Relaxed structures from a DFT study of the reaction SiH3CH3* → CH3* + SiH3* on Si-terminated CoSi2(111) precovered with 5.4 CH3 per nm²

They can include metastable forms and reference structures, such as a clean host or a free molecule. Learned potentials proposed many of the starting structures, and made any amorphous part.

A slab (C6Co36H18Si72), relaxed in rev-vdW-DF2 with the first 54 atoms held:
132
Lattice="11.3475 0 0 -5.6737 9.8272 0 0 0 27.5" pbc="T T F"
Si 0 2.184 6
Si 3.783 2.184 6
Si 7.565 2.184 6
Si -1.891 5.46 6
Si 1.891 5.46 6
Si 5.674 5.46 6
Si -3.782 8.735 6
Si 0 8.735 6
Si 3.783 8.735 6
Co 1.891 1.092 6.772
Co 5.674 1.092 6.772
Co 9.456 1.092 6.772
Co 0 4.368 6.772
Co 3.783 4.368 6.772
Co 7.565 4.368 6.772
Co -1.891 7.643 6.772
Co 1.891 7.643 6.772
Co 5.674 7.643 6.772
Si 0 0 7.544
Si 3.783 0 7.544
Si 7.565 0 7.544
Si -1.891 3.276 7.544
Si 1.891 3.276 7.544
Si 5.674 3.276 7.544
Si -3.783 6.552 7.544
Si 0 6.552 7.544
Si 3.783 6.552 7.544
Si 1.891 1.092 9.088
Si 5.674 1.092 9.088
Si 9.456 1.092 9.088
Si 0 4.368 9.088
Si 3.783 4.368 9.088
Si 7.565 4.368 9.088
Si -1.891 7.643 9.088
Si 1.891 7.643 9.088
Si 5.674 7.643 9.088
Co 0 0 9.861
Co 3.783 0 9.861
Co 7.565 0 9.861
Co -1.891 3.276 9.861
Co 1.891 3.276 9.861
Co 5.674 3.276 9.861
Co -3.783 6.552 9.861
Co 0 6.552 9.861
Co 3.783 6.552 9.861
Si 0 2.184 10.633
Si 3.783 2.184 10.633
Si 7.565 2.184 10.633
Si -1.891 5.46 10.633
Si 1.891 5.46 10.633
Si 5.674 5.46 10.633
Si -3.782 8.735 10.633
Si 0 8.735 10.633
Si 3.783 8.735 10.633
Si 9.438 3.248 12.148
Si 1.892 3.261 12.142
Si 5.676 3.26 12.14
Si -0.009 6.532 12.133
Si 3.783 6.541 12.14
Si 7.55 6.527 12.141
Si -1.9 9.807 12.134
Si 1.887 9.81 12.135
Si 5.655 9.799 12.149
Co -0.016 2.16 12.979
Co 3.766 2.159 13.001
Co 7.548 2.15 13.041
Co -1.915 5.426 13.009
Co 1.872 5.439 12.998
Co 5.658 5.438 13.031
Co -3.811 8.709 13.009
Co -0.031 8.704 13.007
Co 3.756 8.718 13.04
Si 1.892 1.072 13.532
Si 5.664 1.066 13.524
Si -0.006 4.36 13.535
Si 3.779 4.356 13.535
Si -1.907 7.623 13.519
Si 1.873 7.632 13.524
Si 9.458 1.081 13.584
Si 7.551 4.351 13.568
Si 5.662 7.623 13.566
Si 0.677 2.56 15.183
Si 4.492 2.546 15.262
Si 8.242 2.555 15.297
Si 6.356 5.839 15.335
Si -1.206 5.872 15.261
Si 2.565 5.871 15.264
Si -3.063 9.104 15.259
Si 0.699 9.123 15.301
Si 4.459 9.111 15.296
Co 6.379 1.477 15.603
Co 4.459 4.748 15.639
Co -1.169 8.044 15.589
Co 2.592 8.04 15.603
Co 2.583 1.49 15.663
Co 10.169 1.486 15.741
Co 0.696 4.744 15.671
Co 8.284 4.754 15.668
Co 6.391 8.052 15.664
Si 2.581 3.659 16.444
Si 0.7 0.378 16.47
Si -1.202 3.666 16.476
Si 4.496 0.384 16.618
Si 6.371 3.655 16.629
Si 4.473 6.946 16.629
Si -3.062 6.95 16.623
Si 0.701 6.953 16.622
Si 8.25 0.38 16.653
C 4.359 0.415 18.511
C 6.319 3.655 18.527
C 0.674 6.821 18.514
C -3.093 6.918 18.522
C 4.459 6.933 18.528
C 8.274 0.408 18.55
H 3.325 0.181 18.805
H 1.405 6.069 18.845
H 4.597 1.419 18.89
H 8.582 1.407 18.893
H 6.937 2.841 18.93
H 5.285 3.527 18.881
H 6.706 4.606 18.917
H -2.5 6.074 18.904
H 5.089 6.122 18.917
H -0.32 6.496 18.852
H 3.438 6.783 18.902
H 7.223 6.814 18.883
H -2.684 7.855 18.927
H 4.841 7.89 18.914
H 3.327 9.504 18.933
H 7.284 0.179 18.971
H 0.912 7.784 18.991
H -0.639 9.513 18.98
